Simulation summary

## Cd3SnTe4 (I4/mmm)
TPSS results
density of states within about 0.4 eV of the Fermi level: 0.227 states/eV per atom

## Co3PdGeSi3 (R3), -3.6% uniaxial strain along [0001]
PBE+rVV10L results
density of states within about 0.2 eV of the Fermi level: 0.428 states/eV per atom

## In2AlNSb2 (P3m1)
MACE-MPA-0 (machine-learned potential) results
remark: without LO-TO splitting
highest zone-center phonon frequency: 650 cm-1

## spinel V3O4
PET-OMat-S (machine-learned potential) results
remark: not the ground state; without LO-TO splitting
highest zone-center phonon frequency: 735 cm-1

## Ga4TeSe2S (P3m1), under biaxial strain of -1.2% in the (0001) plane
HSE06@PBE results
computed smallest direct gap: 1.255 eV

## ScAlN2 (P-3m1), under biaxial strain of -0.75% in the (0001) plane
PET-OMAD-S (machine-learned potential) results
lowest optical phonon at the zone centre (negative if imaginary): 123.9 cm⁻¹

## Fe4Pt (R-3m)
GGA-PBE results
net magnetic moment: 2.27 μB/atom

## ZnAl2GeO6 (P-6m2)
LAK results
density of states within about 0.2 eV of the Fermi level: 0.069 states/eV per atom